1. monoclinic YAl3N4 (Cm), Ce_Y, atomically ordered alloy: DD-RSH-CAM distance from the Ce atom to its nearest neighbour, N (charge +1) 2.09 Å, displacement of the Ce atom from the lattice site (charge +1) 0.01 Å, distance from the Ce atom to its nearest neighbour, N (charge 0) 2.19 Å, displacement of the Ce atom from the lattice site (charge 0) 0.03 Å